r2SCAN+SOC predicts that Nb3Hg2 (I4/mmm) has a volume of 19.0 Å³ per atom.

DFT (r2SCAN) predicts that the (110) facet of MnFe3Co (Imm2) (7.9 Å film) has a density of states within about 0.2 eV of the Fermi level of 0.919 states/eV per atom, a spin polarisation near the Fermi level of -59.72 % and a largest spin moment on one atom of 3.422 μB.

hybrid DFT (HSE06) predicts that the (100) facet of ZrAg2 (I4/mmm) (7.0 Å film) (remark: doubtful: it includes the strain energy of another functional's geometry) has a surface energy of 1.66 J/m².

hybrid DFT (HSE06) gives a (100) film of CrP (about 9 Å thick, with Mo for the outermost Cr) a work function of 4.79 eV.

N12 gives Ta substituting for Nb in cubic perovskite BaNbO3 (Pm-3m) (1 in 7) a density of states within about 0.4 eV of the Fermi level of 0.253 states/eV per atom.

BEEF-vdW predicts that a neutral Cu vacancy in SrPd3CuB (P6/mmm) (36-atom cell, from the pure elements) (remark: doubtful: it includes the strain energy of another functional's geometry) has a formation energy of 0.74 eV.

vdW-DF predicts that a sheet of PbO (plumbous oxide) (Pnma) (1 layer) (remark: doubtful) has an electron effective mass of 0.30 electron masses.

DFT (PBEsol) gives Tl_Ga in La4Ga2Al (R-3m) (1 in 8) a substitution energy of 0.35 eV.

DFT (PBEsol) predicts that Ba2Mn3As2O2 (I4/mmm) (remark: not the ground state) has a magnetic moment of 0.80 μB per atom.

LDA (VWN) gives Pb substituting for Sn in A15 Mo3Sn (Pm-3n) (1 in 8) a density of states within about 0.4 eV of the Fermi level of 0.599 states/eV per atom.

PBEsol+D3(BJ) gives neutral V_Sb (site 1 of 2) in Al3As2Sb (Pm) (48-atom cell, from the pure elements) (remark: doubtful: it includes the strain energy of another functional's geometry) a formation energy of 3.26 eV.

hybrid DFT (HSE06) predicts that neutral Rh_Co in RhCo3 (P63/mmc) (24-atom cell, Co-rich) (remark: doubtful: it includes the strain energy of another functional's geometry) has a formation energy of 0.21 eV.

DFT (r2SCAN) predicts that neutral He_i in Ta3Nb2Au (P4/mmm) (24-atom cell) has a density of states within about 0.4 eV of the Fermi level of 0.812 states/eV per atom.

r2SCAN+SOC gives the (110) facet of MgPtPdAl (F-43m) (17.4 Å film) (remark: doubtful: it includes the strain energy of another functional's geometry) a surface energy of 1.26 J/m².

DFT (PBEsol) gives Ag3In5 (Pmm2) a lattice constant a of 3.136 Å, a lattice constant b of 4.591 Å and a lattice constant c of 12.35 Å.

PET-OMat-S (machine-learned potential) predicts that V5Mn6Si (Cmmm) has a shear modulus (Hill average) of 116.7 GPa, a Young's modulus (Hill average) of 295.2 GPa, a Poisson's ratio (Hill average) of 0.265, a longitudinal speed of sound in a polycrystal of 7.097 km/s, a transverse speed of sound in a polycrystal of 4.013 km/s and an elastic Debye temperature of 585.4 K.